First-principles data

- LiHCO3 (space group P-1): r2SCAN+rVV10 shear modulus 10 GPa, Young's modulus 27 GPa
- NaMo₃O₂N₂ (space group #11): DFT-PBEsol shear modulus 135 GPa, Young's modulus 336 GPa
- HfGe (space group I41/amd): DFT-r2SCAN shear modulus 63 GPa, Young's modulus 163 GPa
- LaCu₃Ti₄O₁₂ (space group #204): r2SCAN+U shear modulus 109 GPa, Young's modulus 280 GPa
- TaW₃ (space group #223): DFT-r2SCAN shear modulus 105 GPa, Young's modulus 281 GPa
- Mn₂SnO₆ (space group #136): DFT-r2SCAN shear modulus 113 GPa, Young's modulus 292 GPa
- ScSbO₃ (space group #163): DFT-r2SCAN shear modulus 20 GPa, Young's modulus 49 GPa
- Nd₂SeS₂ (space group #62): r2SCAN+rVV10 shear modulus 43 GPa, Young's modulus 110 GPa
- Ta₃WNi₂N (space group #227): DFT-r2SCAN shear modulus 139 GPa, Young's modulus 358 GPa
- OsSi₂P₄ (space group #1): DFT-r2SCAN shear modulus 110 GPa, Young's modulus 263 GPa
- Sc₃RhS₆ (space group #15): r2SCAN+D4 shear modulus 39 GPa, Young's modulus 98 GPa
- Ca6Ga2O (space group P21/c): DFT-r2SCAN shear modulus 17 GPa, Young's modulus 43 GPa
- Ti5Pt2B8 (space group Immm): DFT-r2SCAN shear modulus 182 GPa, Young's modulus 438 GPa
- Nb5N6 (space group P63/mcm): DFT-r2SCAN shear modulus 165 GPa, Young's modulus 416 GPa
- Sr7Ru2O12 (space group Pbam): DFT-PBEsol shear modulus 48 GPa, Young's modulus 125 GPa
- Ca3Sn2Se2S3 (space group I4/mmm): r2SCAN+rVV10 shear modulus 33 GPa, Young's modulus 84 GPa
- YAcS₃ (space group #62): r2SCAN+rVV10 shear modulus 31 GPa, Young's modulus 82 GPa
- Mg3Zn2O5 (space group I4/mmm): DFT-r2SCAN shear modulus 107 GPa, Young's modulus 267 GPa
- PtZn₂ (space group #65): r2SCAN+rVV10 shear modulus 52 GPa, Young's modulus 141 GPa
- Y₂PtSn₆ (space group #65): DFT-r2SCAN shear modulus 40 GPa, Young's modulus 101 GPa
- Al₄CO₄ (space group #36): DFT-r2SCAN shear modulus 73 GPa, Young's modulus 186 GPa
- Na₂PtO₂ (space group #71): DFT-r2SCAN shear modulus 31 GPa, Young's modulus 83 GPa
- Hf2SiC (space group P63/mmc): DFT-r2SCAN shear modulus 113 GPa, Young's modulus 279 GPa
- alpha-MnAs (space group P63/mmc): r2SCAN+rVV10 shear modulus 47 GPa, Young's modulus 115 GPa